Ti5Mn7H3 (P3, no. 143), double counting: fixed, kelvin: 600 | PBEsol+DMFT at 600 K with a fixed double counting | smaller of the magnetic-ion shares of the valence and conduction band edge states in DMFT, taken as 0 when no gap exists or a wide band sets it 0.0 %
Ac2O2(NO3)I (P4bm, no. 100) | r2SCAN+rVV10 (remark: with a line 84% as strong at 1260 cm⁻¹) | strongest IR peak position 1545 cm^-1